Calculated properties

At the PBE level, the (111) surface of La3Ge in Pm-3m shows a workfunction of 2.90 eV.
At the PBE level, the (001) surface of La3KSb2 in P4/nmm shows a workfunction of 1.60 eV.
According to r2SCAN, the (10-10) surface of PtGa in P63/mmc has a workfunction of 4.48 eV.
According to r2SCAN, the (010) surface of PtLa in Cmcm has a workfunction of 2.50 eV.
At the r2SCAN level, the (103) surface of MoSi2-type PdTi2 in I4/mmm shows a workfunction of 4.18 eV.
At the PBE level, the (11-20) surface of NiAs-type TiSe shows a workfunction of 3.84 eV.
According to r2SCAN, the (11-20) surface of Chevrel-phase Mo6SnS8 has a workfunction of 5.34 eV.
At the r2SCAN level, the (001) surface of Au4Sc4Sr in P4/nmm shows a workfunction of 2.11 eV.